Computed values

## third transition state in the aqueous cleavage of the Mo-O bond of MoO2(OH)-OMoO2OH (a cluster model of MoO3) by oxalic acid, 3 further explicit waters, etchant at 1 mol/L, a path on which the metal first binds the new group; at this point: Mo-O breaks
ωB97M-V/SMD//B3LYP-D4 results
WBI of the Mo–O bond to the leaving group: 0.03
IAO atomic charge at the Mo centre: 1.90 e
IAO partial charge of the leaving oxygen atom: -0.58 e